Simulation summary

According to LAK, PdRuIrNiSi8 [P2/m] has a density of states within about 0.4 eV of the Fermi level of 0.255 states/eV per atom.